Simulation summary

Within PBEsol, a neutral P monovacancy (V_P) (site 1 of 6) in GaAl4B3P8 in Cm (32-atom host supercell, chemical potentials taken from the elemental phases) is found to have a formation energy of 2.02 eV.

A neutral Ge monovacancy (V_Ge) in CuGeAsTe in R3m (28-atom supercell) was studied in PBEsol+D3(BJ), where its density of states within about 0.4 eV of the Fermi level equals 0.372 states/eV per atom.

A Hg-on-Cd substitution (Hg_Cd) in Rb2MgCdF6 in Fm-3m (1/4 substitution) was studied in DD-PBE0, where its computed widest gap near the Fermi level equals 9.094 eV and its computed gap between filled and empty levels equals 9.094 eV.

CuAuAl2Se4 in I-4 was studied in PBEsol, where its volume equals 22.5 Å³/atom.

Within LDA, Ca substituting for Cu in Cu2Al3 in P-3m1 (1 in 12) is found to have a density of states within about 0.4 eV of the Fermi level of 0.296 states/eV per atom.

C substituting for N (site 2 of 8) in Hf2ZrTi5N8 in R3m (4.17% C) was studied in r2SCAN, where its lattice constant a equals 3.086 Å, its lattice constant c equals 60.41 Å, its mean distance from the doped site to its 6 nearest neighbours equals 2.122 Å and its change in volume per atom equals 0.258 %.

Se substituting for N in Ti2AlN in P63/mmc (1 in 8) was studied in LDA, where its density of states within about 0.4 eV of the Fermi level equals 0.487 states/eV per atom.

Within HSE06, an As-on-P substitution (As_P) in lacroixite (NaAlPO4F) (1/4 substitution) (remark: doubtful) is found to have a substitution energy of 3.99 eV.

Within r2SCAN, a neutral Al monovacancy (V_Al) in TiAgCuAl in P4mm (32-atom supercell) is found to have a mean outward shift of the defect site's first shell of neighbours of -0.069 Å and a largest shift of a host atom of 0.195 Å.

Within LDA, a vanadium-on-Ti substitution in Ti2WGe2 in P4/mbm (1/12 substitution) is found to have a density of states within about 0.4 eV of the Fermi level of 0.519 states/eV per atom.

Within HSE06, the InGa4P2Sb3(11-20) surface in R3m (6.3 Å thin film) is found to have an ionization energy of 5.24 eV.

Within PET-OMat-S+D3(BJ) (machine-learned potential), Ti substituting for Nb (6-fold site) in LuAlNb2O8 in P1 (1 in 6) is found to have a substitution energy of 0.31 eV.